Computed values

crystal, case, theory, remark, mixing energy relative to isostructural HfZrS₄ and HfZrSe₄ sheets [meV atom⁻¹]
Hf1 S3 Se1 Zr1, 2D sheet, DFT (PBE), doubtful: it includes the strain energy of another functional's geometry, 0.433